{"compound": "α-quartz SiO2", "system": "defect pair of substitutional Al on the Si site and substitutional Zr on the Si site, net magnetization 1 μB (q = 0), 0 μB (q = -1)", "method": "HISS", "remark": "the pair isn't bound at some charges; such values missed their lab check", "Franck–Condon relaxation energy in charge state 0 after a vertical transition from charge state -1 [eV]": 1.46, "Huang–Rhys factor on the q = 0 potential energy surface, starting from the q = -1 structure": 41, "effective vibrational quantum ħΩ at charge 0 along the generalized coordinate Q between charge states 0 and -1 [meV]": 30, "Franck–Condon relaxation energy in charge state -1 after a vertical transition from charge state 0 [eV]": 1.71, "Huang–Rhys factor on the q = -1 potential energy surface, starting from the q = 0 structure": 42, "effective vibrational quantum ħΩ at charge -1 along the generalized coordinate Q between charge states 0 and -1 [meV]": 35}
{"compound": "monoclinic HfO2", "space_group": "P21/c", "system": "Ti on Hf's site next to interstitial N, net spin 0 μB at charge +1 and 1 μB at charge 0, in a metastable form at charge +1", "method": "r2SCAN meta-GGA", "remark": "one charge is never the lowest (negative U); such values missed their lab check", "Franck–Condon relaxation energy in charge state +1 after a vertical transition from charge state 0 [eV]": 1.02, "Huang–Rhys factor on the q = +1 potential energy surface, starting from the q = 0 structure": 24, "effective vibrational quantum ħΩ at charge +1 along the generalized coordinate Q between charge states +1 and 0 [meV]": 35, "Franck–Condon relaxation energy in charge state 0 after a vertical transition from charge state +1 [eV]": 1.16, "Huang–Rhys factor on the q = 0 potential energy surface, starting from the q = +1 structure": 29, "effective vibrational quantum ħΩ at charge 0 along the generalized coordinate Q between charge states +1 and 0 [meV]": 34}
{"compound": "4H-SiC", "space_group": "P63mc", "system": "interstitial Ru, net spin 0 μB at charge +2 and 1 μB at charge +1", "method": "HISS", "remark": "such values missed their lab check", "Franck–Condon relaxation energy in charge state +2 after a vertical transition from charge state +1 [eV]": 0.50, "Huang–Rhys factor on the q = +2 potential energy surface, starting from the q = +1 structure": 7.9, "effective vibrational quantum ħΩ at charge +2 along the generalized coordinate Q between charge states +2 and +1 [meV]": 57, "Franck–Condon relaxation energy in charge state +1 after a vertical transition from charge state +2 [eV]": 0.38, "Huang–Rhys factor on the q = +1 potential energy surface, starting from the q = +2 structure": 6.7, "effective vibrational quantum ħΩ at charge +1 along the generalized coordinate Q between charge states +2 and +1 [meV]": 49}
{"compound": "theta-Al2O3", "system": "substitutional Hf on the Al site, 6-fold O-coordinated Al site, mean distance 1.93 Å, total magnetic moment 0 μB for q = +1 and 1 μB for q = 0", "method": "r2SCAN meta-GGA", "remark": "from an extrapolated curve; such values missed their lab check", "Franck–Condon relaxation energy in charge state 0 after a vertical transition from charge state +1 [eV]": 1.32, "Huang–Rhys factor on the q = 0 potential energy surface, starting from the q = +1 structure": 31}
{"compound": "β-Si3N4", "space_group": "P63/m", "system": "Ti on Si's site next to a vacancy of N, on the N site with 3 Si neighbours at a mean 1.73 Å, net spin 0 μB at charge +3 and 1 μB at charge +2, in a metastable form at charge +3", "method": "DD-r2SCAN", "remark": "one charge is never the lowest (negative U); such values missed their lab check", "Franck–Condon relaxation energy in charge state +3 after a vertical transition from charge state +2 [eV]": 1.41, "Huang–Rhys factor on the q = +3 potential energy surface, starting from the q = +2 structure": 41, "effective vibrational quantum ħΩ at charge +3 along the generalized coordinate Q between charge states +3 and +2 [meV]": 31, "Franck–Condon relaxation energy in charge state +2 after a vertical transition from charge state +3 [eV]": 0.99, "Huang–Rhys factor on the q = +2 potential energy surface, starting from the q = +3 structure": 23, "effective vibrational quantum ħΩ at charge +2 along the generalized coordinate Q between charge states +3 and +2 [meV]": 37}
{"compound": "c-Si", "system": "defect pair of a substitutional Al atom and a Ni interstitial, net magnetization 1 μB (q = 0), 0 μB (q = -1)", "method": "DD-r2SCAN", "remark": "such values missed their lab check", "Franck–Condon relaxation energy in charge state 0 after a vertical transition from charge state -1 [eV]": 0.11, "Huang–Rhys factor on the q = 0 potential energy surface, starting from the q = -1 structure": 9.3, "effective vibrational quantum ħΩ at charge 0 along the generalized coordinate Q between charge states 0 and -1 [meV]": 12, "Franck–Condon relaxation energy in charge state -1 after a vertical transition from charge state 0 [eV]": 0.10, "Huang–Rhys factor on the q = -1 potential energy surface, starting from the q = 0 structure": 8.9, "effective vibrational quantum ħΩ at charge -1 along the generalized coordinate Q between charge states 0 and -1 [meV]": 12}
{"compound": "monoclinic InGaZnO4", "space_group": "P2/m", "system": "defect pair of substitutional Li on the Zn site and substitutional Li on the Zn site, cation-ordered structure, total magnetic moment 1 μB for q = +1 and 0 μB for q = 0", "method": "DD-r2SCAN", "remark": "from an extrapolated curve; such values missed their lab check", "Franck–Condon relaxation energy in charge state +1 after a vertical transition from charge state 0 [eV]": 1.36, "Huang–Rhys factor on the q = +1 potential energy surface, starting from the q = 0 structure": 49}
{"compound": "diamond (C)", "system": "substitutional Li atom, net magnetization 2 μB (q = +1), 3 μB (q = 0)", "method": "r2SCAN meta-GGA", "remark": "the spin is unsure; such values missed their lab check", "Franck–Condon relaxation energy in charge state +1 after a vertical transition from charge state 0 [eV]": 0.22, "Huang–Rhys factor on the q = +1 potential energy surface, starting from the q = 0 structure": 5.8, "effective vibrational quantum ħΩ at charge +1 along the generalized coordinate Q between charge states +1 and 0 [meV]": 39, "Franck–Condon relaxation energy in charge state 0 after a vertical transition from charge state +1 [eV]": 0.37, "Huang–Rhys factor on the q = 0 potential energy surface, starting from the q = +1 structure": 6.8, "effective vibrational quantum ħΩ at charge 0 along the generalized coordinate Q between charge states +1 and 0 [meV]": 54}
{"compound": "monoclinic ZrO2", "system": "substitutional N on the O site, at the O site with 3 Zr neighbors (average distance 2.09 Å), spin moment 1 μB in the +2 charge state and 0 μB in the +1 charge state, with the +2 charge state in a metastable structure", "method": "r2SCAN meta-GGA", "remark": "one charge is never the lowest (negative U); such values missed their lab check", "Franck–Condon relaxation energy in charge state +2 after a vertical transition from charge state +1 [eV]": 1.09, "Huang–Rhys factor on the q = +2 potential energy surface, starting from the q = +1 structure": 22, "effective vibrational quantum ħΩ at charge +2 along the generalized coordinate Q between charge states +2 and +1 [meV]": 43, "Franck–Condon relaxation energy in charge state +1 after a vertical transition from charge state +2 [eV]": 1.20, "Huang–Rhys factor on the q = +1 potential energy surface, starting from the q = +2 structure": 24, "effective vibrational quantum ħΩ at charge +1 along the generalized coordinate Q between charge states +2 and +1 [meV]": 44}
{"compound": "HfZrO4", "space_group": "Pc", "system": "substitutional Rh on the Hf site, total magnetization (μB): 1 for q = -2, 0 for q = -3, metastable minimum for q = -3", "method": "HSE06 hybrid DFT", "remark": "a lower electronic state was found; such values missed their lab check", "Franck–Condon relaxation energy in charge state -2 after a vertical transition from charge state -3 [eV]": 1.32, "Franck–Condon relaxation energy in charge state -3 after a vertical transition from charge state -2 [eV]": 1.34}
{"compound": "tetragonal SrTiO3", "space_group": "I4/mcm", "system": "substitutional Au on the Ti site, net magnetization 1 μB (q = 0), 0 μB (q = -1)", "method": "HISS", "remark": "one charge is never the lowest (negative U); depends on the cell's size; may include a distortion of the host itself; such values missed their lab check", "Franck–Condon relaxation energy in charge state 0 after a vertical transition from charge state -1 [eV]": 1.33, "Huang–Rhys factor on the q = 0 potential energy surface, starting from the q = -1 structure": 48, "effective vibrational quantum ħΩ at charge 0 along the generalized coordinate Q between charge states 0 and -1 [meV]": 23, "Franck–Condon relaxation energy in charge state -1 after a vertical transition from charge state 0 [eV]": 1.39, "Huang–Rhys factor on the q = -1 potential energy surface, starting from the q = 0 structure": 51, "effective vibrational quantum ħΩ at charge -1 along the generalized coordinate Q between charge states 0 and -1 [meV]": 23}
{"compound": "wurtzite AlN", "space_group": "P63mc", "system": "Cl on N's site, net spin 1 μB at charge +1 and 0 μB at charge 0, in a metastable form at charge 0", "method": "DD-r2SCAN", "remark": "such values missed their lab check", "Franck–Condon relaxation energy in charge state +1 after a vertical transition from charge state 0 [eV]": 1.23, "Huang–Rhys factor on the q = +1 potential energy surface, starting from the q = 0 structure": 19, "effective vibrational quantum ħΩ at charge +1 along the generalized coordinate Q between charge states +1 and 0 [meV]": 61, "Franck–Condon relaxation energy in charge state 0 after a vertical transition from charge state +1 [eV]": 1.00, "Huang–Rhys factor on the q = 0 potential energy surface, starting from the q = +1 structure": 14, "effective vibrational quantum ħΩ at charge 0 along the generalized coordinate Q between charge states +1 and 0 [meV]": 63}
{"compound": "zinc-blende GaAs", "space_group": "F-43m", "system": "defect pair of substitutional S on the As site and an As vacancy, net magnetization 0 μB (q = +2), 1 μB (q = +1)", "method": "r2SCAN meta-GGA", "remark": "one charge is never the lowest (negative U); the pair isn't bound at some charges; such values missed their lab check", "Franck–Condon relaxation energy in charge state +2 after a vertical transition from charge state +1 [eV]": 0.54, "Franck–Condon relaxation energy in charge state +1 after a vertical transition from charge state +2 [eV]": 0.50}
{"compound": "alpha-GaN", "system": "defect pair of substitutional S on the N site and a N vacancy, net magnetization 0 μB (q = +2), 1 μB (q = +1)", "method": "DD-r2SCAN", "remark": "the pair isn't bound at some charges; such values missed their lab check", "Franck–Condon relaxation energy in charge state +2 after a vertical transition from charge state +1 [eV]": 0.79, "Huang–Rhys factor on the q = +2 potential energy surface, starting from the q = +1 structure": 30, "effective vibrational quantum ħΩ at charge +2 along the generalized coordinate Q between charge states +2 and +1 [meV]": 23, "Franck–Condon relaxation energy in charge state +1 after a vertical transition from charge state +2 [eV]": 0.75, "Huang–Rhys factor on the q = +1 potential energy surface, starting from the q = +2 structure": 28, "effective vibrational quantum ħΩ at charge +1 along the generalized coordinate Q between charge states +2 and +1 [meV]": 23}
{"compound": "bixbyite In2O3", "system": "substitutional Se on the O site, net magnetization 1 μB (q = +5), 0 μB (q = +4)", "method": "r2SCAN meta-GGA", "remark": "it has rearranged away from the named sites; one charge is never the lowest (negative U); an unsure charge correction; one charge would lose its carrier to a band; from an extrapolated curve; such values missed their lab check", "Franck–Condon relaxation energy in charge state +5 after a vertical transition from charge state +4 [eV]": 0.69, "Huang–Rhys factor on the q = +5 potential energy surface, starting from the q = +4 structure": 22}
{"compound": "monoclinic Ga2O3", "system": "substitutional Se on the O site, 3-fold Ga-coordinated O site, mean distance 1.91 Å, total magnetic moment 1 μB for q = +1 and 0 μB for q = 0", "method": "HSE06 hybrid DFT", "remark": "one charge is never the lowest (negative U); such values missed their lab check", "Franck–Condon relaxation energy in charge state +1 after a vertical transition from charge state 0 [eV]": 0.93, "Huang–Rhys factor on the q = +1 potential energy surface, starting from the q = 0 structure": 27, "effective vibrational quantum ħΩ at charge +1 along the generalized coordinate Q between charge states +1 and 0 [meV]": 27, "Franck–Condon relaxation energy in charge state 0 after a vertical transition from charge state +1 [eV]": 1.12, "Huang–Rhys factor on the q = 0 potential energy surface, starting from the q = +1 structure": 31, "effective vibrational quantum ħΩ at charge 0 along the generalized coordinate Q between charge states +1 and 0 [meV]": 30}
{"compound": "wurtzite ZnO", "space_group": "P63mc", "system": "Ru on Zn's site, net spin 5 μB at charge +1 and 4 μB at charge 0", "method": "HISS", "remark": "such values missed their lab check", "Franck–Condon relaxation energy in charge state +1 after a vertical transition from charge state 0 [eV]": 0.90, "Huang–Rhys factor on the q = +1 potential energy surface, starting from the q = 0 structure": 15, "effective vibrational quantum ħΩ at charge +1 along the generalized coordinate Q between charge states +1 and 0 [meV]": 55, "Franck–Condon relaxation energy in charge state 0 after a vertical transition from charge state +1 [eV]": 0.90, "Huang–Rhys factor on the q = 0 potential energy surface, starting from the q = +1 structure": 16, "effective vibrational quantum ħΩ at charge 0 along the generalized coordinate Q between charge states +1 and 0 [meV]": 51}